Calculated properties

With binary-encounter-Bethe (BEB) theory on G0W0 levels//ωB97X-D3(BJ), we obtain for gaseous C(OH)2 (name: dihydroxocarbon) (remark: not checked against measurements) a total electron-impact ionization cross section at 10 eV of 0.0133 Å², a total electron-impact ionization cross section at 12 eV of 0.228 Å², a total electron-impact ionization cross section at 15 eV of 0.617 Å², a total electron-impact ionization cross section at 20 eV of 1.59 Å², a total electron-impact ionization cross section at 30 eV of 3.32 Å² and a total electron-impact ionization cross section at 50 eV of 5.04 Å².